PBEsol gives trigonal CaRh2S6 (P-31m, #162) (remark: doubtful: the average over energy may be far from the value at the Fermi level itself, and can even change the other way) a N(E) within ~0.2 eV of E_F of 0.457 states/eV per atom. MACE-MPA-0 (machine-learned potential) predicts that tetragonal La2CuAu3Sn4 (P-4m2, #115) (+0.8% equibiaxial strain in (110)) has an average volume per atom of 24.5 A^3/atom.